{"formula": "hydroxylated α-Al2O3 (0001) facet with bridge-bonded OH at a surface concentration of 15.3/nm²", "case": "C atom (in C4FeO4; bonded to O and Fe; C-O 1.15 Å, C-Fe 1.79 Å; one of 2 alike) of the adsorbed product of the step Fe(CO)5 → Fe(CO)4* + CO, adsorbate coverage of 0.73 per nm²", "xc": "r²SCAN ΔSCF on r²SCAN+rVV10 geometries", "remark": "not checked against measurements; the product may have lower forms", "initial-state part of the C 1s shift (relative to C bonded to O and Fe in gaseous Fe(CO)5, a mean over 5 such atoms) [eV]": -1.25}